First-principles data

At the harmonic transition-state theory on optB88-vdW//rev-vdW-DF2 level, the reaction Ru(cyclo[C(CHCH3)CHCHCHCH])(dmpd)* → Ru(dmpd)* + cyclo[C(CHCH3)CHCHCHCH]* on Ru(0001) (dmpd: 2,4-dimethylpentadienyl) (remark: the same calculation in rev-vdW-DF2 missed its lab check on barriers; the barrier may be far too high, as the path may not begin at the reactant's lowest pose) shows a lg(k_fwd/s⁻¹) at 200 °C of 5.4, a lg(k_fwd/s⁻¹) at 300 °C of 6.8, a lg(k_fwd/s⁻¹) at 400 °C of 7.7 and a log10 of the site-normalized backward rate constant in s⁻¹ at unit coverages, 300 °C of 3.0.

According to harmonic transition-state theory on rev-vdW-DF2, *MoOCl₃ + *Al → *MoOCl₂ + *AlCl on Mo(110) (remark: this method missed its lab check on barriers; the saddle is mainly another motion than the bond's breaking; further bonds break past the saddle) has a log10 of the site-normalized forward rate constant in s⁻¹ at unit coverages, 200 °C of 7.9, a log10 of the site-normalized forward rate constant in s⁻¹ at unit coverages, 300 °C of 8.8, a log10 of the site-normalized forward rate constant in s⁻¹ at unit coverages, 400 °C of 9.4 and a log10 of the site-normalized backward rate constant in s⁻¹ at unit coverages, 300 °C of 7.8.

According to harmonic transition-state theory on rev-vdW-DF2, the decomposition of adsorbed RhO(Me-amd) to adsorbed Rh(Me-amd) and adsorbed O on rhodium (111) (Me-amd: N,N'-dimethylacetamidinate) (remark: this method missed its lab check on barriers) has a lg(k_fwd/s⁻¹) at 200 °C of 9.0, a lg(k_fwd/s⁻¹) at 300 °C of 9.8, a lg(k_fwd/s⁻¹) at 400 °C of 10.3 and a log10 of the site-normalized backward rate constant in s⁻¹ at unit coverages, 300 °C of 11.1.